First-principles data

With DFT-PBEsol, we obtain for Cu at the Mg position (Cu_Mg) in cubic MgO (magnesia) (Fm-3m) (1 in 16) a substitutional energy of 5.09 eV.

Calculations on a neutral Zr vacancy in ZrTi3Si4 (Cmc21) (32-atom cell) with r2SCAN+D3(BJ) yield a N(E) within ~0.4 eV of E_F of 0.449 states/eV per atom.

Calculations on the (001) surface of beta-TaNO (P21/c) (10.1 Å film) with SCAN yield a CBM depth below vacuum of 5.08 eV.

Calculations on a freestanding sheet of orthorhombic SnGePCl (Pmn21) (2 layers) with HSE06@PBE yield a theoretical band-gap energy of 1.42 eV.

With DFT-PBEsol, we obtain for a (110)-oriented film of InLiO (about 9 Å thick (on the ordered crystal's own axes)) a N(E) within ~0.2 eV of E_F of 0.164 states/eV per atom.

Calculations on a (010)-oriented film of FeCoNi (about 9 Å thick (on the ordered crystal's own axes), with Mn for the outermost Fe) with DFT-PBEsol yield an avg. NN distance r_NN of 2.428 Å, a thickness t measured between outermost atomic centres of 7.081 Å and a d_NN between a substituted site and the rest of the film of 2.491 Å.

Calculations on neutral interstitial Cs (Cs_i) in cubic Cs2AgYBr6 (Fm-3m) (30-atom cell, from the pure elements) with DFT-PBEsol yield a formation energy E_f of 1.55 eV.

Calculations on neutral W on the Se site (W_Se) (site 1 of 3) in trigonal ordered WS0.5Se1.5 (P3m1) (24-atom cell) with r2SCAN+rVV10 (remark: doubtful) yield a net spin magnetisation per cell of 2 Bohr magnetons.

Calculations on the (0001) surface of hcp Ge (P63/mmc) (10.0 Å film) with DFT-r2SCAN yield a N(E) within ~0.2 eV of E_F of 0.351 states/eV per atom.

Calculations on Y2Sc3InN6 (C2/m) with DFT-r2SCAN yield a cell parameter a of 17.08 Å, a unit-cell edge length b of 3.308 Å, a lattice parameter c of 5.742 Å, a ρ_calc of 5.558 g/cm3, an avg. NN distance r_NN of 2.299 Å and a β (conventional cell) of 109.6 deg.

Calculations on KAgTe (P4/nmm) with DFT-PBE (remark: doubtful: it includes the strain energy of another functional's geometry) yield a formation enthalpy of -0.61 eV atom⁻¹.

With DFT-HSE06, we obtain for a (001) film of SiO2 (about 8 Å thick) an ionisation energy of 8.17 eV.